LDA predicts that the (0 1 0) surface of InGa4P5 (space group Cm, no. 8) (3.9 Å thick film) has an electron affinity of 3.95 eV.
r²SCAN predicts that the (100) surface of PdNiGeSi (space group Pmn21) (7.0 Å film) (remark: doubtful: it includes the strain energy of another functional's geometry) has a surface energy of 1.42 J/m².
PET-OMat-S+D3(BJ) (machine-learned potential) predicts that CuGaI4 (space group C2/m) (remark: without LO-TO splitting) has a highest zone-center phonon of 180 cm⁻¹.
r2SCAN+D3(BJ) gives the (0001) surface of beta-Si3N4 (space group P63/m) (5.8 Å film) an ionization energy of 6.36 eV.